orthorhombic Sc<sub>3</sub>OS in Cmcm by r2SCAN meta-GGA => mean Bader basin volume (Sc) 13.9 Å³, mean Bader basin volume (O) 13.6 Å³, mean Bader basin volume (S) 23.0 Å³
monoclinic Rb<sub>2</sub>Li<sub>2</sub>P<sub>2</sub>Se<sub>6</sub> in C2/m by r2SCAN+rVV10 => mean Bader basin volume (Rb) 29.7 Å³, mean Bader basin volume (Li) 4.1 Å³, mean Bader basin volume (P) 14.7 Å³, mean Bader basin volume (Se) 39.7 Å³
Y12Mn5C15 in P-62m by r2SCAN meta-GGA => volume 15 Å³/atom
hexagonal KGeAs in P6<sub>3</sub>mc by r2SCAN+rVV10 => mean electron effective mass 0.12 m_e
monoclinic LaC<sub>2</sub>AtO<sub>6</sub> in C2/c by r2SCAN meta-GGA => distance to the next valence band 0.00 eV
Mn2ZnN in C2/m by r2SCAN meta-GGA => plasma frequency 3.63 eV, rms Fermi velocity 5.54 ×10⁵ m/s, resistivity times mean free path 21.9 ×10⁻¹⁶ Ω m², lowest plasma frequency 2.30 eV, highest plasma frequency 4.33 eV, resistivity times mean free path along best axis 16.6 ×10⁻¹⁶ Ω m²
rhombohedral BaSr<sub>7</sub>CoFe<sub>7</sub>O<sub>24</sub> in R3m by r2SCAN+U => electrons per atom (filled shells, Ba 5p) 5.9, band centre from the Fermi level (filled shells, Ba 5p) -10.20 eV, electrons per atom (filled shells, Co 3d) 6.7, band centre from the Fermi level (filled shells, Co 3d) -5.28 eV, electrons per atom (filled shells, Fe 3d) 5.6, band centre from the Fermi level (filled shells, Fe 3d) -6.01 eV
orthorhombic NbGe in P2<sub>1</sub>2<sub>1</sub>2<sub>1</sub> by r2SCAN meta-GGA => interband ε2 (3 eV) 16, interband ε2 (5 eV) 14